Simulation summary

crystal; space group; system; functional; remark; result; experimental value
SrAu2Zn2; I4/mmm, #139; -; optPBE-vdW; -; N(E) within ~0.2 eV of EF 0.426 states/eV per atom; -
CuAg2Al3S6; C2, #5; -; DFT (PBEsol); doubtful; total (electronic + ionic) dielectric constant 8.6; -
VO2; P63mc, #186; -; rVV10; without LO-TO splitting; highest Γ-point phonon frequency 607 1/cm; VO2 (low-temperature phase, P21/c): highest zone-centre phonon 710 cm⁻¹ (infrared-active, E perpendicular to a_m, infrared spectroscopy)
Rh4ZnGe2; P4/mmm, #123; -; HSE03+SOC; -; calculated bandgap 0.00 eV; -
AgCd2InS4; I-42m, #121; biaxially strained by -4.5% in the (001) plane, cell otherwise fixed; HLE16; -; "average high-frequency dielectric constant 4.582; long-wavelength refractive index n∞ averaged over polarisation directions 2.140"; -
Hf5Ru3; P4/mmm, #123; -; hybrid DFT (HSE06); without LO-TO splitting; highest Γ-point phonon frequency 215 1/cm; -
MgCu2SnTe4; I-42m, #121; -; PET-OMAD-S (machine-learned potential); without LO-TO splitting; highest Γ-point phonon frequency 261 1/cm; -
LuPd2Au; C2/m, #12; -; DFT (r2SCAN); -; "N(E) within ~0.4 eV of EF 0.206 states/eV per atom; highest Gamma-point phonon wavenumber of the calculated cell 167.9 1/cm"; -
Zr3TiNb2N6; C2/m; -; r2SCAN-L; -; heat of formation -1.60 eV per atom; -
W2AlNi; Pmm2, #25; in the W2IrNi lattice; r2SCAN+rVV10; -; "N(E) within ~0.2 eV of EF 0.837 states/eV per atom; average Fermi velocity 2.748 10⁵ m/s"; -
CrMo4; R-3m, #166; -; AM05; -; atomic volume 14.5 Å^3/atom; -
TiNbIn2; P4/mmm, #123; -; r2SCAN-L; -; "N(E) within ~0.2 eV of EF 0.545 states/eV per atom; average Fermi velocity 4.336 10⁵ m/s"; -
ordered Mg0.25Zn0.75O; Cmcm, #63; -; DFT (PBEsol); -; "unit cell dimension a 7.796 angstrom; b 7.797 angstrom; lattice constant c 6.497 angstrom; calculated density 4.784 g/cm3; mean distance to the closest neighbouring atom 1.939 angstrom"; -
Rb4AuCl3; Cmmm, #65; -; DFT (PBEsol); -; B0 15 GPa; -
ordered Mg0.5Zn0.5O; C2/c, #15; -; SevenNet-l3i5 (machine-learned potential); -; atomic volume 11.1 Å^3/atom; -
zinc-blende BN; -; +1.2% strain applied along the [001] axis; PET-OMAD-S (machine-learned potential); -; "E_strain 1.675 meV per atom; uniaxial stress σ (positive in tension) 7.649 GPa"; -